Calculated properties

optB88-vdW//rev-vdW-DF2 predicts that CH$_3$N(a) → CH$_2$N(a) + H(a) on the W(110) facet (remark: the same calculation in rev-vdW-DF2 missed its lab check) has an activation energy from the adsorbed reactant of 0.60 eV. optB88-vdW//rev-vdW-DF2 predicts that the reaction N2H4* + F* → NH2NH* + HF* on Ir(211) (remark: not checked against measurements) has a reaction energy E$_{rxn}$, non-interacting separate adsorbates of 0.37 eV. GGA-PBEsol predicts that HfO$_2$:Sn (Pca2₁, Sn on 25% of cation sites) (fully relaxed, single Hf$_{24}$Sn$_8$O$_{64}$ SQS) has a ⟨ε^S⟩, static relative permittivity of 23.1, a static relative permittivity ε$_r$ along the long axis a at constant strain of 19.1, a low-frequency dielectric constant along [010], clamped cell of 24.4 and a κ along the polar axis c (static, fixed strain) of 25.8. HSE predicts that S_W in freestanding 1L WS$_2$ (2H phase, biaxial strain ε = +4%) (remark: a charge is only barely stable) has a ground-state charge for electron chemical potential at midgap of 0.00 e, a largest stable q (signed) of 0.00 e and a minimum stable defect charge q$_{min}$ of -1 e.